Simulation summary

According to B3LYP, K2PbSnBr6 in P4/mmm (under 1 GPa) has a computed direct gap Eg,dir of 1.639 eV.

At the GW (G0W0@PBE) level, Ti3SiO8 in C2/m (under biaxial strain of +2% in the (001) plane, other dimensions fixed) shows a computed direct gap Eg,dir of 2.747 eV.

At the GFN1-xTB (tight binding) level, GeSiC2 in P3m1 shows a computed direct gap Eg,dir of 3.394 eV.

According to HSE06@PBE, hexagonal LiZnSb in P63mc (at 6 GPa) has a computed direct gap Eg,dir of 1.072 eV.

According to r²SCAN+rVV10, InGaS2 in R3m (constrained to the InGaSe2 lattice) has a computed direct gap Eg,dir of 0.822 eV.

According to LAK, Ba2ZnMoO6 in Fm-3m (at 4.5 GPa) has a computed direct gap Eg,dir of 2.795 eV.

According to GGA-PBEsol, Ge2ZrHfO6 in Pmm2 (under 3 GPa) has a computed direct gap Eg,dir of 1.875 eV.

At the HSE06@PBE level, GaAl3B4N8 in Pmm2 shows a computed direct gap Eg,dir of 3.713 eV.

According to rSCAN, Sn2GeSiO8 in Cmm2 (uniaxially strained by -4.5% along [001], zero transverse strain) has a computed direct gap Eg,dir of 2.872 eV.

At the HSEsol level, GeO2 in P3121 (under 6 GPa) shows a computed direct gap Eg,dir of 5.579 eV. In experiments on GeO2 (rutile, P42/mnm) at ambient pressure, the band gap is 4.68 eV.

According to revPBE+D3(BJ), chalcopyrite ZnSnP2 has a computed direct gap Eg,dir of 1.051 eV. Experiment gives ZnSnP2 (I-42d) a band gap of 1.66 eV.

At the rev-vdW-DF2 level, H3TeCCl3 in P21/c (+2% uniaxial strain along [010], other dimensions held) shows a computed direct gap Eg,dir of 2.934 eV.

According to HSE06@PBE, SnSiO4 in C2 has a computed direct gap Eg,dir of 4.519 eV.

At the PBE+D3(BJ) level, 3C-SiC in F-43m ((001) biaxial strain, ε = -0.5%) shows a computed direct gap Eg,dir of 4.554 eV. Experimentally, unstrained SiC (3C, F-43m) has a smallest direct gap of 6.0 eV (298 K).

At the GW (G0W0@PBE) level, WZ AlAs (-2.4% strain applied along the [11-20] axis) shows a computed direct gap Eg,dir of 2.432 eV. When unstrained AlAs (F-43m) is measured, the smallest direct gap is 3.02 eV (298 K, at zone centre).

According to PBEsol+D3, GaAl2PAs2 in P3m1 (+1.5% uniaxial strain along [0001]) has a computed direct gap Eg,dir of 1.393 eV.